{"formula": "the aqueous cleavage of the Zn-O bond of Zn(OH)(H2O)2-OZn(OH)(H2O)2 (a cluster model of an oxide of In, Ga, Zn or Sn, such as IGZO or ITO) by NH2OH (by its O)", "case": "3 further explicit waters, etchant at 1 mol/L, a path on which the metal first binds the new group", "xc": "r2SCAN-D4/SMD//B3LYP-D4", "remark": "this method missed its lab check; the metal has fewer neighbors than in many solids, so may react far more easily than its film; the metal may hold too few waters; ωB97M-V's barriers on metals are below measured ones; forms with a further bridge, which can be much lower, were left out", "largest free energy barrier at 25 °C measured from the reactants or any preceding on- or off-pathway minimum [kJ/mol]": 30.2, "log10(k_Eyring/s⁻¹) per bond at 25 °C with 1 mol/L etchant": 7.5}
{"formula": "hydrolytic cleavage of Si(OH)F2-CH3 (model cluster for low-k SiOCH) at its Si–C bond with the aid of NH3 in aqueous medium", "case": "1 M etchant, 3 more waters treated explicitly, associative channel", "xc": "r2SCAN-D4/SMD//B3LYP-D4", "remark": "this method missed its lab check", "Gibbs free energy barrier at 25 °C (largest rise from the reactants or any preceding minimum) [kJ/mol]": 128.3, "log10(k_Eyring/s⁻¹) per bond at 25 °C with 1 mol/L etchant": -9.7}
{"formula": "Sn-O bond breaking by H2O2(aq), without O-O scission, in SnO modeled as a Sn(OH)-OSnOH cluster", "case": "extra explicit waters: 3, etchant: 1 M, mechanism: direct (no adduct), path: alternative to the lowest found", "xc": "r2SCAN-D4/SMD//B3LYP-D4", "remark": "this method missed its lab check; the metal has fewer neighbors than in many solids, so may react far more easily than its film; the metal may hold too few waters; ωB97M-V's barriers on metals are below measured ones; forms with a further bridge, which can be much lower, were left out", "Gibbs free energy barrier at 25 °C (largest rise from the reactants or any preceding minimum) [kJ/mol]": 39.3}
{"formula": "oxidation of the Si-Si bond in the SiH(OSiH3)2-SiH3 cluster (a model for the native oxide of silicon) by H2O2 in the presence of HCl in aqueous medium", "case": "microsolvated with 3 more H2O, 1 mol/L etchant, pre-formed etchant complex, alternative route, oxidation in several steps", "xc": "ωB97M-V/C-PCM//B3LYP-D4", "remark": "this method missed its lab check", "Gibbs free energy barrier at 25 °C (largest rise from the reactants or any preceding minimum) [kJ/mol]": 132.9}
{"formula": "F⁻ attack on the Si-Si bond of SiH3-SiH3 in aqueous solution (silicon cluster model)", "case": "extra explicit waters: 6, etchant: 1 M, mechanism: direct (no adduct), path: alternative to the lowest found", "xc": "r2SCAN-D4/SMD//B3LYP-D4", "remark": "this method missed its lab check; rough, as a constrained structure stands in for a saddle", "Gibbs free energy barrier at 25 °C (largest rise from the reactants or any preceding minimum) [kJ/mol]": 98.4}
{"formula": "aqueous oxidation of the Si-Si bond of SiH-Si at a corner of a ten-atom cage cut from silicon and capped with H, as on a (111) face (a cluster model of silicon) by peracetic acid with HF", "case": "+3 explicit H2O, [etchant] = 1 mol/L, preassociated, alternative to the lowest path, single-step oxidation", "xc": "PBE0-D3(BJ)/SMD//B3LYP-D4", "remark": "this method missed its lab check", "Gibbs free energy barrier at 25 °C (largest rise from the reactants or any preceding minimum) [kJ/mol]": 107.6}
{"formula": "Si-H bond oxidation by ClO⁻ in water (Si cluster model Si(SiH3)2F-H)", "case": "multistep oxidation in 1 M etchant with 3 extra explicit solvent waters", "xc": "ωB97M-V/C-PCM//B3LYP-D4", "remark": "this method missed its lab check; only the oxidant's O transfer was searched, and its Cl transfer may be much faster", "Gibbs free energy barrier at 25 °C (largest rise from the reactants or any preceding minimum) [kJ/mol]": 57.4, "log10(k_Eyring/s⁻¹) per bond at 25 °C with 1 mol/L etchant": 2.7}
{"formula": "Al–N bond breaking in AlCl2(H2O)-NHAl(OH)2(H2O) (AlN model cluster) by H2O2(aq) with its O–O bond retained", "case": "microsolvated by 3 extra waters, 1 mol/L etchant, metal binds the entering ligand first", "xc": "ωB97M-V/SMD//B3LYP-D4", "remark": "this method missed its lab check; the metal has fewer neighbors than in many solids, so may react far more easily than its film; the metal may hold too few waters; ωB97M-V's barriers on metals are below measured ones; forms with a further bridge, which can be much lower, were left out", "Gibbs free energy barrier at 25 °C (largest rise from the reactants or any preceding minimum) [kJ/mol]": 77.0, "log10(k_Eyring/s⁻¹) per bond at 25 °C with 1 mol/L etchant": -0.7}
{"formula": "the aqueous cleavage of the Ge-Ge bond of Ge(GeH3)3-GeH3 (a cluster model of germanium) by acid hydrolysis with H3O⁺", "case": "3 further explicit waters, etchant at 1 mol/L, direct path with no adduct", "xc": "LC-ωPBE-D3(BJ)/SMD//B3LYP-D4", "remark": "this method missed its lab check; ωB97M-V's barriers for Ge and SiGe are far above those from measured etch rates", "Gibbs free energy barrier at 25 °C (largest rise from the reactants or any preceding minimum) [kJ/mol]": 195.8, "log10(k_Eyring/s⁻¹) per bond at 25 °C with 1 mol/L etchant": -21.5}
{"formula": "reaction in water of the H2PO4⁻ anion with the silicon nitride model compound Si(NH2)2F-N(SiH3)2 to break the Si–N bond", "case": "1 M etchant, 3 more waters treated explicitly, associative channel", "xc": "ωB97M-V/C-PCM//B3LYP-D4", "remark": "this method missed its lab check; probably overstates the barrier, as another protonated group would leave first; ωB97M-V's Si-N barriers are far below those from measured etch rates", "Gibbs free energy barrier at 25 °C (largest rise from the reactants or any preceding minimum) [kJ/mol]": 62.6, "log10(k_Eyring/s⁻¹) per bond at 25 °C with 1 mol/L etchant": 1.8}
{"formula": "aqueous Si(NH2)3-N(CH3)SiH3 + HF + H3O⁺ reaction (Si–N cleavage, SiCN cluster model)", "case": "3 extra explicit H2O, [preassociated etchant] = 1 M, associative alternative to the lowest-energy path found", "xc": "ωB97M-V/SMD//B3LYP-D4", "remark": "this method missed its lab check; rough, as a constrained structure stands in for a saddle; ωB97M-V's Si-N barriers are far below those from measured etch rates", "Gibbs free energy barrier at 25 °C (largest rise from the reactants or any preceding minimum) [kJ/mol]": 54.3}
{"formula": "NH4⁺-assisted cleavage by F⁻ of the Ge–Si bond in a GeH(SiH3)(OH)-SiH3 cluster representing SiGe in water", "case": "3 more explicit waters, c(etchant) = 1 mol/L, etchant preassembled, direct reaction with no adduct, alternative to the lowest route found", "xc": "ωB97M-V/C-PCM//B3LYP-D4", "remark": "this method missed its lab check; ωB97M-V's barriers for Ge and SiGe are far above those from measured etch rates", "Gibbs free energy barrier at 25 °C (largest rise from the reactants or any preceding minimum) [kJ/mol]": 140.6}
{"formula": "aqueous cleavage of the Si-O bond of Si(CH3)2-O in the ring Si(CH3)2O(SiH2O)3 (a cluster model of a low-k organosilicate) by F⁻", "case": "1 M etchant, 3 more waters treated explicitly, associative channel", "xc": "PBE0-D3(BJ)/SMD//B3LYP-D4", "remark": "this method missed its lab check", "Gibbs free energy barrier at 25 °C (largest rise from the reactants or any preceding minimum) [kJ/mol]": 85.7, "log10(k_Eyring/s⁻¹) per bond at 25 °C with 1 mol/L etchant": -2.2}
{"formula": "Ge–Se bond cleavage in GeH2(OH)-SeGeH3 (a cluster model of GeSe) by HBr in aqueous solution", "case": "explicit solvation by 3 extra waters, 1 molar etchant in preassociated form, direct channel, not via an adduct", "xc": "ωB97M-V/C-PCM//B3LYP-D4", "remark": "this method missed its lab check; the vibrations don't confirm a saddle", "Gibbs free energy barrier at 25 °C (largest rise from the reactants or any preceding minimum) [kJ/mol]": 77.9, "log₁₀(k_TST/s⁻¹) per bond (25 °C, [preassociated etchant] = 1 M)": -0.8}
{"formula": "aqueous cleavage of the Si-O bond of Si(OH)2-O in the ring Si(OH)2O(SiH2O)4 (a cluster model of SiO2) by OH⁻ with N(CH3)4⁺", "case": "3 extra explicit H2O, [preassociated etchant] = 1 M, associative mechanism", "xc": "PBE0-D3(BJ)/SMD//B3LYP-D4", "remark": "this method missed its lab check", "Gibbs free energy barrier at 25 °C (largest rise from the reactants or any preceding minimum) [kJ/mol]": 70.8, "log₁₀(k_TST/s⁻¹) per bond (25 °C, [preassociated etchant] = 1 M)": 0.4}
{"formula": "the aqueous cleavage of the Si-O bond of Si(OH)F2-OSi(OH)3 (a cluster model of SiO2) by HF with H3PO4", "case": "3 further explicit waters, etchant at 1 mol/L, its parts already together, associative path", "xc": "ωB97M-V/SMD//B3LYP-D4", "remark": "this method missed its lab check", "Gibbs free energy barrier at 25 °C (largest rise from the reactants or any preceding minimum) [kJ/mol]": 37.4, "log₁₀(k_TST/s⁻¹) per bond (25 °C, [preassociated etchant] = 1 M)": 6.2}
{"formula": "the aqueous cleavage of the Si-N bond of Si(NH2)2(OH)-NH2 (a cluster model of silicon nitride) by HF with H3PO4", "case": "3 further explicit waters, etchant at 1 mol/L, its parts already together, associative path", "xc": "LC-ωPBE-D3(BJ)/SMD//B3LYP-D4", "remark": "this method missed its lab check; ωB97M-V's Si-N barriers are far below those from measured etch rates", "largest free energy barrier at 25 °C measured from the reactants or any preceding on- or off-pathway minimum [kJ/mol]": 42.2, "log₁₀(k_TST/s⁻¹) per bond (25 °C, [preassociated etchant] = 1 M)": 5.4}
{"formula": "Ge–O bond cleavage by HF in the germanium silicate cluster model GeF3-OSi(OH)3 in aqueous solution", "case": "3 additional explicit waters, etchant concentration 1 mol/L, associative mechanism, alternative to the lowest-energy path located", "xc": "ωB97M-V/SMD//B3LYP-D4", "remark": "this method missed its lab check; rough, as a constrained structure stands in for a saddle", "Gibbs free energy barrier at 25 °C (largest rise from the reactants or any preceding minimum) [kJ/mol]": 50.2}
{"formula": "the aqueous cleavage of the Si-Si bond of Si(NH2)3-SiH3 (a cluster model of silicon-rich nitride) by F⁻", "case": "3 further explicit waters, etchant at 1 mol/L, associative path", "xc": "LC-ωPBE-D3(BJ)/SMD//B3LYP-D4", "remark": "this method missed its lab check", "Gibbs free energy barrier at 25 °C (largest rise from the reactants or any preceding minimum) [kJ/mol]": 76.7, "log10(k_Eyring/s⁻¹) per bond at 25 °C with 1 mol/L etchant": -0.6}
{"formula": "the aqueous cleavage of the Si-C bond of Si(OH)3-CH3 (a cluster model of a low-k organosilicate) by acid hydrolysis with H3O⁺", "case": "4 further explicit waters, etchant at 1 mol/L, an alternative to the lowest path found, direct path with no adduct", "xc": "r2SCAN-D4/SMD//B3LYP-D4", "remark": "this method missed its lab check; probably too high, as the hydronium must stay beside the bond", "Gibbs free energy barrier at 25 °C (largest rise from the reactants or any preceding minimum) [kJ/mol]": 155.6}
{"formula": "Si–O bond scission in Si(OH)2F-OSi(OH)3, a molecular model of SiO2, via acidic hydrolysis with H3O⁺ in water", "case": "1 extra explicit H2O, 1 M etchant, associative mechanism", "xc": "LC-ωPBE-D3(BJ)/SMD//B3LYP-D4", "remark": "this method missed its lab check; with so few waters the barrier may be far off", "Gibbs free energy barrier at 25 °C (largest rise from the reactants or any preceding minimum) [kJ/mol]": 90.7, "log10(k_Eyring/s⁻¹) per bond at 25 °C with 1 mol/L etchant": -3.1}
{"formula": "Ge–Si bond cleavage in Ge(OH)F2-SiH3 (a cluster model of SiGe) by HF2⁻ in aqueous solution", "case": "1 M etchant, 3 more waters treated explicitly, associative channel", "xc": "ωB97M-V/SMD//B3LYP-D4", "remark": "this method missed its lab check; ωB97M-V's barriers for Ge and SiGe are far above those from measured etch rates", "largest free energy barrier at 25 °C measured from the reactants or any preceding on- or off-pathway minimum [kJ/mol]": 150.3, "log10(k_Eyring/s⁻¹) per bond at 25 °C with 1 mol/L etchant": -13.5, "Eyring log(k2/M⁻¹ s⁻¹) per bond at 25 °C and infinite dilution": -13.0}
{"formula": "aqueous-phase Si–O bond cleavage by H2O in a Si(CH3)(OH)2-OSiH3 cluster model of low-k organosilicate glass", "case": "microsolvated with 1 extra H2O, in neat H2O, adduct-free direct route", "xc": "ωB97M-V/C-PCM//B3LYP-D4", "remark": "this method missed its lab check", "Gibbs free energy barrier at 25 °C (largest rise from the reactants or any preceding minimum) [kJ/mol]": 131.1, "common logarithm of the transition-state theory (TST) rate per bond per second in pure water at 25 °C": -10.2}
{"formula": "the aqueous oxidation of the In-As bond of In(OH)2(H2O)-AsH2 (a cluster model of InAs) by H2O2", "case": "4 further explicit waters, etchant at 1 mol/L, multistep oxidation", "xc": "LC-ωPBE-D3(BJ)/SMD//B3LYP-D4", "remark": "this method missed its lab check; B3LYP-D4 and ωB97M-V disagree, so the saddle may be misplaced; the metal has fewer neighbors than in many solids, so may react far more easily than its film; the metal may hold too few waters; ωB97M-V's barriers on metals are below measured ones", "Gibbs free energy barrier at 25 °C (largest rise from the reactants or any preceding minimum) [kJ/mol]": 139.8, "log10(k_Eyring/s⁻¹) per bond at 25 °C with 1 mol/L etchant": -11.7}
{"formula": "the aqueous cleavage of the Si-Ge bond of SiH3-GeH3 (a cluster model of SiGe) by HF2⁻ with NH4⁺", "case": "3 further explicit waters, etchant at 1 mol/L, its parts already together, an alternative to the lowest path found, associative path", "xc": "PBE0-D3(BJ)/SMD//B3LYP-D4", "remark": "this method missed its lab check; ωB97M-V's barriers for Ge and SiGe are far above those from measured etch rates", "Gibbs free energy barrier at 25 °C (largest rise from the reactants or any preceding minimum) [kJ/mol]": 92.0}
{"formula": "HF-induced Si–N bond scission at the SiF2-NH unit of the silicon nitride model ring SiF2NH(SiH2NH) in water", "case": "3 additional explicit waters, etchant concentration 1 mol/L, associative mechanism, alternative to the lowest-energy path located", "xc": "r2SCAN-D4/SMD//B3LYP-D4", "remark": "this method missed its lab check; ωB97M-V's Si-N barriers are far below those from measured etch rates", "Gibbs free energy barrier at 25 °C (largest rise from the reactants or any preceding minimum) [kJ/mol]": 30.7}
{"formula": "aqueous cleavage of the Si-N bond of Si(OSi(OH)3)(OH)2-NHSiH3 (a cluster model of nitride with silica on it) by F⁻ with NH4⁺", "case": "3 extra explicit H2O, [preassociated etchant] = 1 M, associative mechanism", "xc": "LC-ωPBE-D3(BJ)/SMD//B3LYP-D4", "remark": "this method missed its lab check; ωB97M-V's Si-N barriers are far below those from measured etch rates", "Gibbs free energy barrier at 25 °C (largest rise from the reactants or any preceding minimum) [kJ/mol]": 48.2, "log₁₀(k_TST/s⁻¹) per bond (25 °C, [preassociated etchant] = 1 M)": 4.3}
{"formula": "Hf–O bond cleavage in Hf(OH)F2-OHf(OH)3 (a cluster model of HfO2) by HF2⁻ in aqueous solution", "case": "microsolvated by 3 extra waters, 1 mol/L etchant, metal binds the entering ligand first", "xc": "r2SCAN-D4/SMD//B3LYP-D4", "remark": "this method missed its lab check; the metal has fewer neighbors than in many solids, so may react far more easily than its film; the metal may hold too few waters; ωB97M-V's barriers on metals are below measured ones; forms with a further bridge, which can be much lower, were left out", "Gibbs free energy barrier at 25 °C (largest rise from the reactants or any preceding minimum) [kJ/mol]": 56.8, "log10(k_Eyring/s⁻¹) per bond at 25 °C with 1 mol/L etchant": 2.8}
{"formula": "aqueous cleavage of the Si-O bond of Si(OH)3-OCH3 (a cluster model of deposited SiO2) by water (helped by H3PO4)", "case": "1 M etchant, 3 more waters treated explicitly, associative channel", "xc": "ωB97M-V/C-PCM//B3LYP-D4", "remark": "this method missed its lab check", "Gibbs free energy barrier at 25 °C (largest rise from the reactants or any preceding minimum) [kJ/mol]": 73.9, "log10(k_Eyring/s⁻¹) per bond at 25 °C with 1 mol/L etchant": -0.1}
{"formula": "aqueous cleavage of the Si-O bond of Si(OH)2-O in the ring Si(OH)2O(SiH2O) (a cluster model of strained SiO2) by two HF", "case": "3 extra explicit H2O, [preassociated etchant] = 1 M, associative mechanism", "xc": "ωB97M-V/C-PCM//B3LYP-D4", "remark": "this method missed its lab check", "Gibbs free energy barrier at 25 °C (largest rise from the reactants or any preceding minimum) [kJ/mol]": 41.1, "log₁₀(k_TST/s⁻¹) per bond (25 °C, [preassociated etchant] = 1 M)": 5.6}
{"formula": "aqueous cleavage of the Si-P bond of SiH2(OH)-PH2 (a cluster model of phosphorus-doped silicon) by water (helped by H3PO4)", "case": "1 M etchant, 3 more waters treated explicitly, associative channel", "xc": "ωB97M-V/SMD//B3LYP-D4", "remark": "this method missed its lab check", "Gibbs free energy barrier at 25 °C (largest rise from the reactants or any preceding minimum) [kJ/mol]": 79.8, "log10(k_Eyring/s⁻¹) per bond at 25 °C with 1 mol/L etchant": -1.2, "Eyring log(k2/M⁻¹ s⁻¹) per bond at 25 °C and infinite dilution": -1.2}
{"formula": "the aqueous cleavage of the Si-N bond of Si(OPO(OH)2)(OH)2-NHSiH3 (a cluster model of nitride in phosphoric acid) by H3PO4 with H3O⁺", "case": "3 further explicit waters, etchant at 1 mol/L, its parts already together, associative path", "xc": "r2SCAN-D4/SMD//B3LYP-D4", "remark": "this method missed its lab check; ωB97M-V's Si-N barriers are far below those from measured etch rates", "Gibbs free energy barrier at 25 °C (largest rise from the reactants or any preceding minimum) [kJ/mol]": 25.5, "log₁₀(k_TST/s⁻¹) per bond (25 °C, [preassociated etchant] = 1 M)": 8.3}